Calculated properties

Q: What does LDA+U give for the monoclinic calcium titanium tin oxide Ca₂Ti₂SnO₈(110) surface (C2/m) (10.5 Å slab) (remark: doubtful: it includes the strain energy of another functional's geometry)?
A: The surface energy is 1.2 J/m2.

Task: estimate the r²SCAN+D3(BJ) result for a sheet of trigonal Ge1 P1 (P3̄m1) (2-layer).
Answer: ionization energy 5.4 eV

Q: What does HSE give for Zr substituting for Sc (next to 3 Al, 4 Cu, 1 Ir and 6 Sc) in Sc4IrCu2Al (R-3m) (1 in 16)?
A: The density of states within about 0.4 eV of the Fermi level is 0.488 states/eV per atom.

Task: estimate the BLYP result for the monoclinic intermetallic MgPd₂Ag₆(001) surface (C2/m) (18.0 Å slab) (remark: doubtful: it includes the strain energy of another functional's geometry).
Answer: surface energy 0.6 J/m2

Q: What does r²SCAN+SOC give for hexagonal niobium selenide Nb₃Se₄ (P6₃/m)?
A: The density of states within about 0.4 eV of the Fermi level is 0.418 states/eV per atom.

Task: estimate the r²SCAN result for the orthorhombic intermetallic V₃W₃Mo₂(010) surface (Immm) (4.4 Å slab).
Answer: work function 4.7 eV

Task: estimate the WC result for substitutional Cd on the Ag site in monoclinic intermetallic Ag₄Zn (C2/m) (1-in-24 replacement).
Answer: density of states within about 0.4 eV of the Fermi level 0.271 states/eV per atom

Q: What does r²SCAN give for a neutral Rh-site vacancy in tetragonal barium rhodium oxide Ba₃Rh₂O₇ (I4/mmm) (supercell of 24 atoms)?
A: The mean outward shift of the defect site's first shell of neighbours is 0.171 Å and the largest shift of a host atom is 0.338 Å.

Task: estimate the HISS result for cubic intermetallic ErPdCu₄ (F4̄3m) (remark: doubtful: the run may have ended in a false, metastable or unconverged electronic or spin state).
Answer: density of states within about 0.4 eV of the Fermi level 0.937 states/eV per atom, spin polarisation near the Fermi level -60.56 % and largest spin moment on one atom 2.817 μB

Q: What does LDA give for a neutral Ca-on-Mg antisite in CaMgIn (P31m) (27-atom cell, from the pure elements) (remark: doubtful: it includes the strain energy of another functional's geometry)?
A: The formation energy is -0.1 eV.

Task: estimate the GGA-PBEsol result for the tetragonal As1 Ca1 P1 Pd2(100) surface (I4mm) (8.4 Å slab).
Answer: work function 4.1 eV

Task: estimate the LDA result for a neutral Zn-site vacancy (next to 1 Ti, 6 Zn and 7 Zr) in orthorhombic intermetallic Zr₅TiZn₆ (Cmmm) (supercell of 36 atoms).
Answer: density of states within about 0.4 eV of the Fermi level 0.695 states/eV per atom